First-principles data

| Compound | Space group | Case | Method | Remark | Result |
|---|---|---|---|---|---|
| TiCo2B4 | Immm | neutral B vacancy (3-fold site), 35-atom cell | r²SCAN | - | mean outward displacement of first-shell atoms from the defect site 0.073 Å; maximum host-atom displacement 0.201 Å |
| AgC4N3 | No. 8 | - | N12-SX | - | calculated widest band gap in the vicinity of the Fermi level 4.648 eV; calculated energy gap between occupied and unoccupied states 4.648 eV |
| In3PSb2 | No. 164 | neutral Sb antisite on the P site (SbP), 24-atom cell, μi = μi(pure element) | MS-PBEl | doubtful: it includes the strain energy of another functional's geometry | defect formation energy 0.11 eV |
| PtN2O2 | No. 166 | substitutional Au impurity at the Pt site (AuPt), sublattice concentration 1/7 | r2SCAN+rVV10 | - | lattice parameter a 3.153 Å; average nearest-neighbor distance at the 6-coordinate dopant site 2.108 Å; relative change in volume per atom 1.135 % |
| FeN2 | No. 58 | substitutional Ni impurity at the Fe site (NiFe), sublattice concentration 1/8 | HSEsol | - | density of states within about 0.4 eV of the Fermi energy 0.138 states/eV per atom |
| HfSSe | No. 1 | substitutional Sb impurity at the Se site (SbSe) (site 1 of 5), sublattice concentration 1/10 | rVV10 | - | calculated energy gap between occupied and unoccupied states 0.000 eV |
| Tl2TiFCl4 | No. 123 | substitutional Br impurity at the Cl site (BrCl), sublattice concentration 1/16 | HSE | - | energy of substitution 0.36 eV |
| Al2GeSe | No. 122 | - | GGA-PBEsol | - | frequency of the lowest Γ-point optical mode (negative values denote imaginary frequencies) 77.92 1/cm |